DFT results

HISS predicts that the (001) surface of FeCo2 (C2/m) (7.9 Å film) has a net magnetic moment μ of 2.33 μB/atom.

DFT-PBEsol gives TiNi3Si8 (R-3m) a density of states within about 0.4 eV of the Fermi energy of 0.395 states/eV per atom, a G_VRH of 56.09 GPa, a polycrystalline Young's modulus (Hill) of 149.0 GPa, a stiffness matrix element C11 of 223.8 GPa, a stiffness matrix element C12 of 128.7 GPa and a stiffness matrix element C13 of 88.26 GPa.

DFT-r2SCAN gives the tetragonal Cu5Ni2Pt(100) surface (I4/mmm, no. 139) (d_slab = 7.2 Å) a surface energy γ of 2.01 J m-2.

DFT-HSE06 gives the tetragonal Rh3RuHf4(100) surface (I4/mmm, no. 139) (d_slab = 6.8 Å) a density of states within about 0.2 eV of the Fermi energy of 0.607 states/eV per atom.